compound	symmetry	functional	remark	formation enthalpy [eV atom⁻¹]
AuCaCuLa	F-43m, no. 216	vdW-DF-C09	-	-0.41
Cu2Si4TiZr	P4mm, no. 99	HSE06	-	-0.49
Sr2ScPO6	Fm-3m	LDA	doubtful: it includes the strain energy of another functional's geometry	-3.28
Pd2Ag3	C2/m	rVV10	doubtful: it includes the strain energy of another functional's geometry	-0.05
Zn5STe4	Imm2	PBEsol	-	-0.46
Pd2ScZn2	C2/m, no. 12	BEEF-vdW	-	-0.61
MgPb2SnS4	P2/m	PBEsol	-	-0.72
LaLi2S3	P-3m1, no. 164	r2SCAN	-	-1.55
Ag2GeSTe2	Cmc21, no. 36	PBEsol	-	-0.06
BrCa2ClO2Zn	I4mm, no. 107	GAM	-	-1.91
AgInI4	I-4	r2SCAN	-	-0.70
In2RuZr6	P-62m, no. 189	SevenNet-l3i5 (machine-learned potential)	-	-0.30
Ti2SnPtS8	P3m1	rVV10	-	-0.94
CsAgC2	P4/mmm	PBEsol	-	0.42
Co2LiSn	Fm-3m, no. 225	PET-OMat-S (machine-learned potential)	-	-0.02
Ca5P8	C2/m, no. 12	PET-OMAD-S+D3(BJ) (machine-learned potential)	-	-0.99
CaPbZr2O6	Imm2	LDA	-	-3.30
AlHf3N2	Immm, no. 71	PBEsol	-	-0.93
CaSn2	P-3m1, no. 164	HSE06	-	-0.43
TiNiSi-type GePtTi	-	SOGGA	-	-0.88
CuTi2Zn	I4/mmm, no. 139	WC	doubtful: it includes the strain energy of another functional's geometry	-0.13
Ag2Au3In	P-6m2, no. 187	PBEsol	-	0.01
Li5Se	P-62m, no. 189	WC	doubtful: it includes the strain energy of another functional's geometry	-0.46
Sr4MnPdO6	C2/m	PBEsol	-	-2.30
BeAg2SiO4	I-4	MACE-MPA-0 (machine-learned potential)	-	-1.87
Cl3Cs2Tl	Immm, no. 71	PBEsol	-	-1.67
Zn3Sn2Te5	C2/m	r2SCAN	-	-0.22
Al2PtRu	Pmmm, no. 47	r2SCAN+SOC	-	-0.96
B4Ca2Cu2Rh3	Fmmm, no. 69	r2SCAN+rVV10	-	-0.30
Cu2YZr	Amm2, no. 38	PBEsol	-	-0.13
In7NP6	I-4m2	r2SCAN+rVV10	-	-0.26
AgCuIn	I4mm	r2SCAN	-	0.05